compound	symmetry	method	result
Au3GeP7	#11	DFT-r2SCAN	avg. Bader charge (Au) -0.16 e; avg. Bader charge (Ge) 0.67 e; avg. Bader charge (P) -0.03 e
Au2SnBi	#160	r²SCAN+rVV10	avg. Bader charge (Au) -0.67 e; avg. Bader charge (Sn) 0.76 e; avg. Bader charge (Bi) 0.58 e
Ba2Cu2AmNbO8	P4/mmm	r²SCAN+U	avg. Bader charge (Ba) 1.59 e; avg. Bader charge (Cu) 1.06 e; avg. Bader charge (Am) 2.11 e; avg. Bader charge (Nb) 2.86 e; avg. Bader charge (O) -1.29 e
BaSr3Ga	#221	DFT-r2SCAN	avg. Bader charge (Ba) 0.23 e; avg. Bader charge (Sr) 1.05 e; avg. Bader charge (Ga) -3.38 e
YNiRu2C	#123	DFT-r2SCAN	avg. Bader charge (Y) 1.63 e; avg. Bader charge (Ni) 0.02 e; avg. Bader charge (Ru) -0.28 e; avg. Bader charge (C) -1.09 e
BaCa2Ga	#63	DFT-r2SCAN	avg. Bader charge (Ba) 0.94 e; avg. Bader charge (Ca) 0.94 e; avg. Bader charge (Ga) -2.83 e
MgGaF6	#225	DFT-r2SCAN	avg. Bader charge (Mg) 1.81 e; avg. Bader charge (Ga) 2.25 e; avg. Bader charge (F) -0.68 e
Sc2Sb	#129	DFT-r2SCAN	avg. Bader charge (Sc) 1.07 e; avg. Bader charge (Sb) -2.14 e
CaWF5	#15	r²SCAN+U	avg. Bader charge (Ca) 1.71 e; avg. Bader charge (W) 2.24 e; avg. Bader charge (F) -0.79 e
Rb3Y2ScS6	#12	r²SCAN+rVV10	avg. Bader charge (Rb) 0.79 e; avg. Bader charge (Y) 2.03 e; avg. Bader charge (Sc) 1.91 e; avg. Bader charge (S) -1.39 e
Sr3Ca12Al	#123	DFT-r2SCAN	avg. Bader charge (Sr) 0.86 e; avg. Bader charge (Ca) 0.04 e; avg. Bader charge (Al) -3.09 e
CaZnOS	Cmc21	DFT-r2SCAN	avg. Bader charge (Ca) 1.55 e; avg. Bader charge (Zn) 1.11 e; avg. Bader charge (O) -1.37 e; avg. Bader charge (S) -1.30 e